DFT results

When the InCuSiTe₄(110) surface (space group No. 82) is calculated with r²SCAN+rVV10, the surface energy is 0.51 J/m2.

When the AuRb₄O₄(112) surface (space group No. 87) is calculated with r2SCAN meta-GGA, the surface energy is 0.31 J/m2.

When the Mn₅B₃(001) surface (space group No. 140) is calculated with r2SCAN meta-GGA, the surface energy is 2.38 J/m2.

We ran r2SCAN meta-GGA on the AlB2-type manganese diboride(112̄2) surface and found that its surface energy is 1.90 J/m2.

We ran r2SCAN meta-GGA on the (110) surface of Mg2Ir5ZnB2 (space group P4/mbm) and found that its surface energy is 1.90 J/m2.

We ran r2SCAN meta-GGA on the (010) surface of BaMg15Cd8Te8Se16 (space group P1) and found that its surface energy is 0.32 J/m2.

When the (11-1) surface of Ca2MgCu2 (space group C2/c) is calculated with r2SCAN meta-GGA, the surface energy is 0.76 J/m2.

When the Tc₂WSi(221) surface (space group No. 225) is calculated with r2SCAN meta-GGA, the surface energy is 2.97 J/m2.

When the (001) surface of UHf4N6 (space group Cmcm) is calculated with r2SCAN meta-GGA, the surface energy is 1.73 J/m2.

When the Pt₂Ca₂Ge(110) surface (space group No. 15) is calculated with r2SCAN meta-GGA, the surface energy is 1.00 J/m2.

We ran r²SCAN+rVV10 on the MnTl₂Cl₄(012) surface (space group No. 11) and found that its surface energy is 0.21 J/m2.

When the GaY₃O(001) surface (space group No. 63) is calculated with r²SCAN+rVV10, the surface energy is 1.34 J/m2.

We ran r²SCAN+rVV10 on the Ge₄Se₉(010) surface (space group No. 29) and found that its surface energy is 0.41 J/m2.

We ran r²SCAN+rVV10 on the Nb₂Cu₃O₈(112) surface (space group No. 2) and found that its surface energy is 1.01 J/m2.

We ran r2SCAN meta-GGA on the (112) surface of Zr4NbC5 (space group I4/mmm) and found that its surface energy is 1.98 J/m2.

When the Bi₈Al₇CrB₁₆O₄₈(101̄) surface (space group No. 1) is calculated with r2SCAN meta-GGA (remark: perhaps lowered by a distortion), the surface energy is 0.91 J/m2.